Compound & Space group & Case & Theory & Remark & ZPE-uncorrected E_bind(B_i–vacancy) with attraction taken as positive [eV] & Vacancy trap binding energy for the boron interstitial (attraction positive, r2SCAN ZPVE included) [eV] \\
\hline
hexagonal vanadium aluminum carbide (V₂AlC) & P6₃/mmc & boron trapped by the carbon vacancy, boron with 6 V in its first coordination shell & PBEsol on rescaled r2SCAN geometries & not checked against measurements & 3.64 & 3.60 \\